DFT results

MoTeO6 [P21] was studied in r2SCAN+U, where its calculated density equals 5.49 g/cm3 and its decomposition energy (negative if stable) equals 15 meV per atom.
Within r²SCAN, DyHoErYO6 [Ibca] is found to have a calculated density of 7.70 g/cm3 and a decomposition energy (negative if stable) of 2 meV per atom.
La7O7(O2)4 [Cm] (compare: mixture) was studied in BEEF-vdW against the same mixture relaxed again, where its formation energy from competing phases (BEEF-vdW) equals 42 meV per atom.
Within HSE06, Ba26EuGe12O3 [I4/m] is found to have a theoretical band gap of 0.38 eV.
TlSr4O5 [I4/m] was studied in r²SCAN, where its volume equals 17.0 Å^3/atom.
Within r²SCAN, Y2Ti3O9 [Pnma] is found to have a formation enthalpy of -3.53 eV atom⁻¹.
Within r²SCAN, the (100) surface of Sc2GeO5 [C2/c] is found to have a surface energy of 1.10 J m⁻².
Within r2SCAN+rVV10, the (010) surface of SnO [Cmcm] is found to have a surface energy of 0.10 J m⁻².
Within rev-vdW-DF2, Na3LiPt4As4S8 [P1] is found to have a calculated density of 5.43 g/cm3.
Within r2SCAN+rVV10, Na2Y2Zr2N5 [P-3m1] is found to have a theoretical band gap of 0.00 eV.
PdCO3 [P21/m] was studied in HSE06+D3, where its net magnetization equals 0.00 μB/atom.
The (001) surface of Cu2Ge3O8 [C2/m] was studied in r2SCAN+U+rVV10, where its surface energy equals 0.35 J m⁻².